Relaxed structures from a DFT study of the reaction AlH(CH3)2* → AlH(CH3)* + CH3* on Al-terminated γ-TiAl(110) precovered with 3.7 CH3CH(CH3)O per nm²

They can include metastable forms and reference structures, such as a clean host or a free molecule. Learned potentials proposed many of the starting structures, and made any amorphous part.

A slab (Al48C15H35O5Ti36), relaxed in rev-vdW-DF2 with the first 48 atoms held:
139
Lattice="12.1905 0 0 -4.0635 11.2331 0 0 0 27.5" pbc="T T F"
Al 0 1.404 6
Al 4.064 1.404 6
Al 8.127 1.404 6
Al 0 4.212 6
Al 4.064 4.212 6
Al 8.127 4.212 6
Al 0 7.021 6
Al 4.064 7.021 6
Al 8.127 7.021 6
Al 0 9.829 6
Al 4.064 9.829 6
Al 8.127 9.829 6
Ti 2.032 0 7.404
Ti 6.095 0 7.404
Ti 10.159 0 7.404
Ti 2.032 2.808 7.404
Ti 6.095 2.808 7.404
Ti 10.159 2.808 7.404
Ti -2.032 5.617 7.404
Ti 2.032 5.617 7.404
Ti 6.095 5.617 7.404
Ti -2.032 8.425 7.404
Ti 2.032 8.425 7.404
Ti 6.095 8.425 7.404
Al 0 1.404 8.808
Al 4.064 1.404 8.808
Al 8.127 1.404 8.808
Al 0 4.212 8.808
Al 4.064 4.212 8.808
Al 8.127 4.212 8.808
Al 0 7.021 8.808
Al 4.064 7.021 8.808
Al 8.127 7.021 8.808
Al 0 9.829 8.808
Al 4.064 9.829 8.808
Al 8.127 9.829 8.808
Ti 2.032 0 10.212
Ti 6.095 0 10.212
Ti 10.159 0 10.212
Ti 2.032 2.808 10.212
Ti 6.095 2.808 10.212
Ti 10.159 2.808 10.212
Ti -2.032 5.617 10.212
Ti 2.032 5.617 10.212
Ti 6.095 5.617 10.212
Ti -2.032 8.425 10.212
Ti 2.032 8.425 10.212
Ti 6.095 8.425 10.212
Al 0 1.392 11.631
Al 4.063 1.391 11.642
Al 8.131 1.416 11.62
Al 0.004 4.21 11.605
Al 4.065 4.212 11.618
Al 8.127 4.217 11.62
Al 0.008 7.034 11.616
Al 4.056 7.007 11.61
Al 8.126 7.04 11.628
Al 0.019 9.835 11.642
Al 4.052 9.828 11.624
Al 8.118 9.819 11.645
Ti 2.015 5.621 12.914
Ti 6.062 2.783 12.983
Ti 10.202 2.815 12.954
Ti 6.163 5.626 12.994
Ti 10.11 5.635 12.955
Ti -1.968 8.442 12.992
Ti 5.987 8.424 12.988
Ti 6.029 11.228 13.036
Ti 6.174 0.001 13.076
Ti 2.025 2.789 13.066
Ti 2.058 8.431 13.089
Ti -2.059 11.219 13.059
Al -0.041 1.404 14.344
Al 4.093 1.379 14.361
Al 8.142 1.427 14.445
Al -0.048 4.196 14.411
Al 4.044 4.155 14.408
Al 8.117 4.236 14.415
Al -0.018 7.033 14.441
Al 4.029 7.014 14.414
Al 8.135 7.02 14.422
Al 0.015 9.835 14.369
Al 7.998 9.867 14.417
Al 4.208 9.83 14.743
O 8.351 2.837 15.716
O 0.023 5.59 15.73
O 4.135 5.57 15.673
O 8.267 8.477 15.684
H 1.926 5.459 16.516
H -2.055 8.898 16.48
O 4.227 9.995 16.498
H 10.3 1.111 16.571
H 10.073 3.598 16.566
H 6.558 5.895 16.78
H 1.584 10.342 16.819
C 9.22 2.972 16.893
C 0.897 5.534 16.904
H 5.636 7.405 16.942
C -3.066 8.652 16.861
H 9.576 6.537 17.03
H 0.682 3.378 17.122
H 5.373 3.618 17.103
C 4.456 5.583 17.098
H 0.939 7.698 17.082
H -3.58 10.751 17.094
C 5.728 6.375 17.32
H 3.123 8.428 17.273
C 9.721 1.62 17.356
H 3.616 3.602 17.425
C 3.438 9.463 17.54
H 8.884 0.959 17.621
C 4.552 4.154 17.606
H 8.058 4.654 17.63
H 3.617 6.098 17.602
C 9.177 7.358 17.648
C 0.567 4.296 17.722
C 0.734 6.813 17.705
C 8.588 9.816 17.678
C 2.177 10.304 17.746
H 6.52 0.105 18.008
C 8.441 3.688 17.983
H 8.177 7.085 18.013
H 7.549 9.627 17.989
H -0.467 4.346 18.099
H -0.288 6.89 18.102
H 10.368 1.747 18.239
H 7.589 3.072 18.311
H 5.965 6.412 18.396
H -2.357 7.482 18.523
H 1.247 4.224 18.585
H 1.438 6.827 18.552
H 1.549 9.896 18.555
H -2.981 9.966 18.575
H 4.75 4.151 18.69
H 5.197 8.843 18.661
C 4.263 9.397 18.825
H 9.09 3.874 18.854
H 4.525 10.413 19.161
H 3.698 8.904 19.632
